## wurtzite AlN (space group P6$_{3}$mc, hexagonal)
SCAN results
calculated smallest direct gap: 4.857 eV
lab value: band gap 5.9 eV